| Compound | Symmetry | Method | Work function [eV] |
|---|---|---|---|
| AgSbTe(1 1 1) | P2/c | r2SCAN+rVV10 | 4.8 |
| Pt2Ga3Si(1 1 1) | Pn-3m | r²SCAN | 4.5 |